{"formula": "reaction Rh(MeCp)(chd)* → Rh(MeCp)* + chd* on Rh(111) precovered with 7.6 O per nm²", "case": "1.57 nm² cell, chd: 1,3-cyclohexadiene", "xc": "harmonic transition-state theory on r²SCAN+rVV10//rev-vdW-DF2", "remark": "the same calculation in rev-vdW-DF2 missed its lab check on clean surfaces' barriers; includes a transfer of charge that depends on the cell, and is probably overstated; the layer has a lower arrangement that the search missed; the search may have missed a lower arrangement of the layer; DFT didn't follow the whole path; the slab's lower magnetic state isn't used; may be too fast, as any rise to the separated fragments isn't counted", "200 °C forward rate constant, log10(k/s⁻¹)": 4.4, "300 °C forward rate constant, log10(k/s⁻¹)": 5.6, "400 °C forward rate constant, log10(k/s⁻¹)": 6.5}
{"formula": "cyclo[CCHCH(O)CHCH]* + * → cyclo[CCCHCH(O)CH]* + H* over Ir(100)", "xc": "harmonic transition-state theory on rev-vdW-DF2", "remark": "this method missed its lab check on barriers", "200 °C forward rate constant, log10(k/s⁻¹)": 9.1, "300 °C forward rate constant, log10(k/s⁻¹)": 9.9, "400 °C forward rate constant, log10(k/s⁻¹)": 10.4, "log10 of the reverse rate constant in s⁻¹ at 300 °C, per site at unit coverages": 8.0}
{"formula": "HCOOH(a) → HCOO(a) + H(a) on the Ru(0001) surface with a preadsorbed chlorine density of 5.9 atoms/nm²", "case": "lateral cell area: 1.02 nm²", "xc": "harmonic transition-state theory on RPBE//rev-vdW-DF2", "200 °C forward rate constant, log10(k/s⁻¹)": 9.2, "300 °C forward rate constant, log10(k/s⁻¹)": 9.8, "400 °C forward rate constant, log10(k/s⁻¹)": 10.3, "log10 of the reverse rate constant in s⁻¹ at 300 °C, per site at unit coverages": 6.0}
{"formula": "the reaction N2H4* → 2 NH2* on Mo(110) precovered with 4.5 N(CH3)2 per nm²", "case": "1.12 nm² cell", "xc": "harmonic transition-state theory on optB88-vdW//rev-vdW-DF2", "remark": "the same calculation in rev-vdW-DF2 missed its lab check on clean surfaces' barriers; the layer rearranges into a higher form than its reference, and a lower one may exist; the barrier may be too high, as the path starts above the reactants' lowest state", "200 °C forward rate constant, log10(k/s⁻¹)": 4.0, "300 °C forward rate constant, log10(k/s⁻¹)": 5.5, "400 °C forward rate constant, log10(k/s⁻¹)": 6.5, "log10 of the reverse rate constant in s⁻¹ at 300 °C, per site at unit coverages": -19.7}
{"formula": "CH3O(a) → HCHO(a) + H(a) on HfN(100)-Hf/N", "xc": "harmonic transition-state theory on RPBE//rev-vdW-DF2", "200 °C forward rate constant, log10(k/s⁻¹)": -2.6, "300 °C forward rate constant, log10(k/s⁻¹)": -0.1, "400 °C forward rate constant, log10(k/s⁻¹)": 1.7, "log10 of the reverse rate constant in s⁻¹ at 300 °C, per site at unit coverages": 3.5}
{"formula": "reaction Al(N(CH3)2)2(iPr-amd)* → Al(N(CH3)2)2* + iPr-amd* on Al/Cu-terminated θ-CuAl2(101)", "case": "iPr-amd: N,N'-diisopropylacetamidinate", "xc": "harmonic transition-state theory on RPBE//rev-vdW-DF2", "remark": "the surface itself rearranges; DFT didn't follow the whole path; the reactant is unbound in this method, so this means little", "200 °C forward rate constant, log10(k/s⁻¹)": -4.0, "300 °C forward rate constant, log10(k/s⁻¹)": -1.2, "400 °C forward rate constant, log10(k/s⁻¹)": 0.8}
{"formula": "reaction Ru(C6H6)(chd)* → Ru(C6H6)* + chd* on Al-terminated RuAl(100) precovered with 16.1 H per nm²", "case": "1.61 nm² cell, chd: 1,3-cyclohexadiene", "xc": "harmonic transition-state theory on RPBE//rev-vdW-DF2", "remark": "only an estimate, as no saddle converged; may be too fast, as any rise to the separated fragments isn't counted", "200 °C forward rate constant, log10(k/s⁻¹)": -25.3, "300 °C forward rate constant, log10(k/s⁻¹)": -18.7, "400 °C forward rate constant, log10(k/s⁻¹)": -14.0, "log₁₀ of the reaction probability per gas-surface collision at 300 °C, without blocking by the layer": -36.8}
{"formula": "elementary step Al(CH3)F2* → AlF2* + CH3* on the Al-terminated D0₂₃-ZrAl3(110) slab", "xc": "harmonic transition-state theory on RPBE//rev-vdW-DF2", "200 °C forward rate constant, log10(k/s⁻¹)": 8.3, "300 °C forward rate constant, log10(k/s⁻¹)": 9.1, "400 °C forward rate constant, log10(k/s⁻¹)": 9.7, "log10 of the reverse rate constant in s⁻¹ at 300 °C, per site at unit coverages": 11.6, "base-10 logarithm of the reactive sticking coefficient at 300 °C": 0.0}
{"formula": "CH2CHCHCH2* → CH2CHCHCH* + H* on the Si-terminated (10-11) surface of hexagonal MoSi2", "xc": "harmonic transition-state theory on RPBE//rev-vdW-DF2", "200 °C forward rate constant, log10(k/s⁻¹)": 4.3, "300 °C forward rate constant, log10(k/s⁻¹)": 5.6, "400 °C forward rate constant, log10(k/s⁻¹)": 6.6, "log10 of the reverse rate constant in s⁻¹ at 300 °C, per site at unit coverages": 6.8, "base-10 logarithm of the reactive sticking coefficient at 300 °C": -8.0}
{"formula": "reaction Al(CH3)3* → Al(CH3)2* + CH3* on Al/Ni-terminated NiAl(110) precovered with 3.0 Me-amd per nm²", "case": "1.64 nm² cell, Me-amd: N,N'-dimethylacetamidinate", "xc": "harmonic transition-state theory on RPBE//rev-vdW-DF2", "remark": "the saddle has no imaginary mode on a rigid slab; the reactant is unbound in this method, so this means little", "200 °C forward rate constant, log10(k/s⁻¹)": -25.7, "300 °C forward rate constant, log10(k/s⁻¹)": -19.7, "400 °C forward rate constant, log10(k/s⁻¹)": -15.5}